Calculated properties

Al2CrN3 (C2/m, monoclinic); DFT (PBEsol); average distance from the Al site to its 6 nearest neighbors: 2.030 Å